Calculated properties

MoTaCN (Cm) (on the lattice of TaNbCN) was studied in PBEsol, where its avg. NN distance rNN equals 2.197 Å and its avg. NN distance at the Mo site (6 neighbors) equals 2.229 Å.